Calculated properties

Tl2O6BrCl (R3m) / rVV10 (remark: doubtful: it includes the strain energy of another functional's geometry) / ΔE_mix vs. R3m TlO3Cl and R3m TlO3Br 5.250 meV atom⁻¹